Computed values

RuSeS (space group P2<sub>1</sub>3) by r2SCAN+rVV10 -> formation energy -0.63 eV per atom
Ba2ZnAlGe2 (space group P3m1) by DFT (PBEsol) -> formation energy -0.50 eV per atom